| Formula | Space group | System | Method | Result |
|---|---|---|---|---|
| Mg<sub>2</sub>WRh<sub>3</sub> | P4/mmm | lead atom occupying a magnesium lattice site (PbMg), on 1 of 8 sublattice sites | HSE06 hybrid DFT | DOS within ~0.4 eV of E<sub>F</sub> 0.401 states/eV per atom |
| GaAlS3 | R32 | neutral S vacancy (site 1 of 2), 70-atom cell | r2SCAN meta-GGA | average outward relaxation of the first-neighbor shell around the defect -0.092 Å; largest atomic shift in the host crystal 1.069 Å |